With ωB97X-D3(BJ), we obtain for gaseous Fe(NO)2⁻ (doublet, anion of: dinitrosyliron) (remark: a species has a lower electronic state than the one used; the ion may have a lower form) a shortest centre–ligand Fe–N bond distance of 1.743 Å, a maximum centre-to-ligand Fe–N distance of 1.819 Å and a N-Fe-N bond angle of 165 °.
With HISS, we obtain for H interstitial in an amorphous In-Ga mixed oxide (In:Ga = 1:5 by moles of metal) (Fermi level at the conduction band minimum, against ½H2) (remark: a learned potential made the glass; the activation energy is too high, to judge by measurements) a standard deviation over samples of the minimum E_form plus long-range migration barrier, charge state +1 of 0.08 eV.